Calculated properties

We ran r²SCAN on interstitial H near the interface of Al2O3 on As-terminated GaAs(001) (3.5 Å into the amorphous Al2O3 from interface 2, the lower As-terminated (001) face of GaAs against Al2O3, bonded to 1 O at charge +1, bonded to 1 Al at charge -1) (remark: one site in one model; one charge is only metastable; the same calculation in HSE06 missed its lab check) and found that its transition level above valence band of GaAs (+1/-1) is -0.55 eV.